Computed values

According to r2SCAN shifted to the HSE06 gap, NiAlCr4S8 (F-43m) has a direct absorption at 589 nm of 6.0 per μm and an efficiency of an ideal solar cell 0.5 μm thick by direct absorption of 21.8 %.